Simulation summary

| Crystal | Symmetry | Theory | Theoretical bandgap [eV] | measured |
|---|---|---|---|---|
| CaZnAsO4F | C2/c | DFT-HSE06 | 5.3 | - |
| CrRbP2Se2S5 | C2 | DFT-HSE06 | 2.8 | - |
| Sr2MnHfO6 | C2/m | DFT-HSE06 | 3.5 | - |
| NiTaCsS3 | P2_1/m | DFT-r2SCAN | 0.0 | - |
| NaRbGeF6 | P312 | DFT-HSE06 | 8.5 | - |
| CuW2P3 | C2/m | DFT-r2SCAN | 0.0 | - |
| GaSc4GeN2 | P-6m2 | DFT-r2SCAN | 0.0 | - |
| GeS | P4_2/mnm | DFT-HSE06 | 0.4 | GeS (orthorhombic distorted rocksalt, Pnma): band gap = 1.7 eV |
| Cu3Fe4AmO12 | Im-3 | r²SCAN+U | 0.0 | - |
| PuPb2NaO6 | R3 | DFT-HSE06 | 2.4 | - |
| BaSi2O2N2 | Cmc2_1 | DFT-HSE06 | 4.4 | BaSi2O2N2 (phase not stated): band gap = 6.6 eV |
| NiRb2S2 | Immm | DFT-HSE06 | 2.6 | - |
| Cu9Mn3La2As7 | P-6 | DFT-r2SCAN | 0.0 | - |
| Na3Cr3TaS8 | C2/m | DFT-HSE06 | 0.2 | - |
| K2ThB2O6 | R-3m | DFT-r2SCAN | 4.5 | - |
| Bi2CuSe4O12 | P2_1/c | DFT-HSE06 | 3.9 | - |
| RbKMgH4 | Cmcm | DFT-HSE06 | 4.4 | - |
| SnZnSbAs | Cc | GW (G0W0@HSE06) | 0.6 | - |
| RbSrAlF6 | Imma | DFT-HSE06 | 8.9 | - |
| WInRb2F6 | Fm-3m | DFT-HSE06 | 3.1 | - |
| Be2LaRbF8 | R-3 | DFT-HSE06 | 8.9 | - |
| Ti2SeS3 | Pm | DFT-HSE06 | 0.3 | - |
| Pt2BaAs2 | C2/m | DFT-r2SCAN | 0.0 | - |
| GaAlF6 | R-3 | DFT-HSE06 | 8.9 | - |